First-principles data

Crystal, Theory, Trap depth of the first electron [eV], Vertical excitation energy of the first trapped electron to the conduction band edge [eV], EB [eV]
threefold O beside Sn and La in polar HfO2 at Δμ(O) = −2 eV, HSE06, 0.963, 2.25, 0.000934